Calculated properties

Crystal, Space group, Method, Largest atom-resolved magnetic moment [μ_B], Volume magnetization μ0M [T], Spin polarization ratio at the Fermi energy (absolute value) [%], Energy gain of the FM state over the most stable alternative spin configuration [meV per magnetic atom]
Fe2AsSe3, C2/m, r²SCAN+rVV10, 1.09, 0.00, 0.0, -8
NiFeSi₂, #225, r2SCAN, 1.42, 0.49, 15, 21
Gd₂CO, #141, r2SCAN, 6.93, 2.56, 74, 9
Re₂WO₆, #60, r2SCAN, 0.36, 0.00, 0.0, -18